CaPdCd (No. 62), neutral Ca_Cd, 24-atom cell; r2SCAN; electronic DOS in a window of about ±0.4 eV centered on the Fermi energy: 0.412 states/eV per atom
Ca3Zn8In3 (No. 12), Si_In (8-fold site), 1 in 6; r2SCAN; substitutional energy: 0.54 eV
ScZn2 (No. 189), neutral V_Sc, 27-atom cell; PBEsol; electronic DOS in a window of about ±0.4 eV centered on the Fermi energy: 0.633 states/eV per atom
NbMo3S3Se5 (No. 8), neutral V_Se (site 5 of 5), 24-atom cell; r2SCAN-L; electronic DOS in a window of about ±0.4 eV centered on the Fermi energy: 0.421 states/eV per atom
Ti2VCN2 (I4/mmm); r2SCAN; lattice constant a: 2.961 Å; lattice parameter c: 12.77 Å
Ba4AgAuO4F2 (C2/m); r2SCAN (remark: doubtful); effective mass of electrons: 0.91 m₀
Ag3NO3Se (No. 161), Br_Se, 1 in 4; PBEsol; net magnetic moment of the simulation cell (spin only): 0.982 μ_B; maximum local spin moment: 0.165 μ_B
cubic strontium titanate, La_Sr, 1 in 8; r2SCAN (remark: doubtful); substitutional energy: -1.11 eV
potassium chromium disulfide (No. 164), (11-20) facet, 3.6 Å film; mBEEF; WF: 3.61 eV
RbNaCuSb (P21/m); r2SCAN; average volume per atom: 29.3 Å³ per atom
Mg2V2O7 (P-1), As substituting for O (site 2 of 7), 7.14% As; HSE06; calculated energy gap between occupied and unoccupied states: 1.991 eV; net magnetic moment of the simulation cell (spin only): 1 μ_B; maximum local spin moment: 0.933 μ_B
SiC (P3m1), Rh substituting for Si (site 5 of 5), 1 in 20; r2SCAN (remark: doubtful: the moment doesn't fit the electron count, so bands are partly filled on this k-mesh); net magnetic moment of the simulation cell (spin only): 0.501 μ_B; maximum local spin moment: 0.227 μ_B
Zr2CoGa3 (No. 194); HSE06; calculated band gap: 0.00 eV
TiPdIn, (10-10)-oriented slab, about 8 Å thick, with Ga for the outermost In; PBEsol; WF: 4.91 eV
AgCuAu2Sn2 (No. 71), (001) facet, 6.8 Å film; r2SCAN; specific surface energy: 0.66 J m⁻²
TiFeP (No. 189); mBEEF; calculated band gap: 0.00 eV
Fe5Pt2PdNi2 (P4/mmm), (110) surface, 5.6 Å film; r2SCAN; net magnetic moment μ: 1.82 Bohr magnetons per atom
Ta5Bi (P2/m); SevenNet-l3i5 (machine-learned potential) (remark: doubtful: it relaxed to a cell whose proportions differ from the given one's by over 8%); average volume per atom: 19.2 Å³ per atom
cubic Laves phase SmRh2, Cu_Rh, 25% Cu; PBEsol; electronic DOS in a window of about ±0.4 eV centered on the Fermi energy: 2.919 states/eV per atom; spin polarization near the Fermi level: 82.74 %; net magnetic moment of the simulation cell (spin only): 10.71 μ_B; maximum local spin moment: 5.390 μ_B
RhPdCuAl (No. 216); TPSS; electronic DOS in a window of about ±0.4 eV centered on the Fermi energy: 0.364 states/eV per atom
ordered ScZr1.5Ti1.5P2 (No. 25); r2SCAN; electronic DOS in a window of about ±0.4 eV centered on the Fermi energy: 0.663 states/eV per atom
ordered Sn0.25Ge0.5Si0.25O2 (No. 65), neutral Sn_Ge, 24-atom cell; HSE06@PBE; calculated widest band gap in the vicinity of the Fermi level: 4.058 eV; calculated energy gap between occupied and unoccupied states: 4.058 eV
Y6C2N (No. 12), (010) facet, 5.3 Å film; PBEsol; electronic DOS in a window of about ±0.2 eV centered on the Fermi energy: 1.341 states/eV per atom
ordered Ga0.75Al0.25P0.5Sb0.5 (No. 156), neutral V_Sb (next to 3 Al and 1 Ga), 32-atom cell; r2SCAN; electronic DOS in a window of about ±0.4 eV centered on the Fermi energy: 0.122 states/eV per atom
MnIr5 (No. 65), (010) facet, 22.7 Å film; r2SCAN; electronic DOS in a window of about ±0.2 eV centered on the Fermi energy: 0.925 states/eV per atom; spin polarization near the Fermi level: 26.13 %; maximum local spin moment: 3.223 μ_B
CaZnO2 (No. 62); TM (remark: doubtful: it includes the strain energy of another functional's geometry); formation enthalpy: -2.24 eV/atom
CaAl4 (No. 139), (100) facet, 10.7 Å film; HSE06; WF: 3.86 eV
ScZnSn (Pnma), (100) surface, 13.3 Å film; PET-MAD-S 1.6 (machine-learned potential); specific surface energy: 1.39 J m⁻²
Mg3AgIn (No. 221), neutral Ag_In, 30-atom cell; r2SCAN; mean outward NN displacement Δr around the defect: -0.060 Å; maximum displacement of a host atom from its unrelaxed position: 0.139 Å
TaWMo2 (P4/mmm), neutral W-on-Mo antisite, 32-atom cell, from the pure elements; HSE06 (remark: doubtful: it includes the strain energy of another functional's geometry); formation energy E_f: 0.12 eV
Ti2TaRu4Al (No. 160); BEEF-vdW; electronic DOS in a window of about ±0.4 eV centered on the Fermi energy: 0.189 states/eV per atom
Sr3ZnPtO6 (R-3c, no. 167), boron dopant on a zinc site, 1 in 4; MACE-MPA-0 (machine-learned potential); substitutional energy: -0.82 eV